Computed values

At the GGA-PBEsol level, MnCdSe2 [Cm, monoclinic] (+1.6% biaxial strain in the (010) plane) shows a CBM effective mass of 0.16 m_0.